SrZn5 (space group P6/mmm) by DFT (PBEsol) → heat of formation -0.15 eV/atom
monoclinic GeTiO₄ (space group P2₁/c, monoclinic) by rev-vdW-DF2 → calculated lowest direct bandgap 1.488 eV
rhombohedral Nb₂AlC (space group R3m, rhombohedral) by vdW-DF3-opt2 → N(E) within ~0.2 eV of EF 0.391 states/eV per atom, average band velocity magnitude at EF 4.852 10⁵ m/s
HfTaZrSi6 (space group P2), on the lattice of HfTaVSi6 by r2SCAN meta-GGA → electron-phonon resistivity at 300 K 11.2 μΩ·cm
monoclinic PdNb₂S₄Se₂ (space group C2/m, monoclinic), +1% uniaxial strain along [010], other dimensions held by rVV10 (remark: without LO-TO splitting) → maximum zone-center phonon frequency (no LO-TO splitting) 354 cm^-1
tetragonal Ba₂IrO₄ (space group I4/mmm, tetragonal), -1.5% uniaxial strain along [110] by DFT (PBEsol) → softest optical mode frequency at q = 0 (negative if unstable) 91.88 cm^-1
monoclinic RbNa₂Sc₃S₆ (space group Cm, monoclinic) by LAK (remark: doubtful: it includes the strain energy of another functional's geometry) → heat of formation -1.97 eV/atom
monoclinic Ag₂HgSiS₃Te (space group Cm, monoclinic) by MACE-MPA-0 (machine-learned potential) → softest optical mode frequency at q = 0 (negative if unstable) 11.81 cm^-1
orthorhombic ZnCd₂HgSe₄ (space group Pmm2, orthorhombic) by PET-OMAD-S+D3(BJ) (machine-learned potential) → G_VRH 16.16 GPa, E_VRH 44.38 GPa, Poisson's ratio νH in the Hill approximation 0.373, polycrystalline longitudinal elastic wave velocity vl 3.511 km/s, polycrystalline shear wave velocity 1.580 km/s, Debye characteristic temperature from elastic data 179.4 K
trigonal ZrMo₂AlN₄ (space group P3m1, trigonal) by MS1 → N(E) within ~0.2 eV of EF 0.404 states/eV per atom
tetragonal Fe₂Ni₃Pd (space group P4/mmm, tetragonal) by rev-vdW-DF2 → total magnetic moment per atom 1.21 μ_B/atom
trigonal AlSiCN (space group P3m1, trigonal), -1.6% uniaxial strain along [11-20] by r2SCAN meta-GGA → average lateral strain 0.287 %
high-pressure clinoenstatite (MgSiO₃), at 4 GPa by DD-PBE0 → calculated lowest direct bandgap 8.837 eV; vs measured: MgSiO3 (enstatite, Pbca) at ambient pressure: band gap = 8.8 eV (300 K, normal-incidence specular reflectance)
trigonal KNaTeBr₆ (space group P312, trigonal) by MGGAC (remark: doubtful) → effective mass of electrons 1.77 m_0
double perovskite Ba₂HoSbO₆ by PBE0-1/3 (remark: not the ground state; doubtful: the run may have ended in a false, metastable or unconverged electronic or spin state) → calculated E_gap 6.08 eV
trigonal NiTeSe (space group P3m1, trigonal) by PBEsol+DMFT → largest lasting magnetic moment of any d shell in the paramagnetic regime 0.068 μ_B, maximum equal-time d-shell moment 1.040 μ_B, quasiparticle mass renormalization 1.154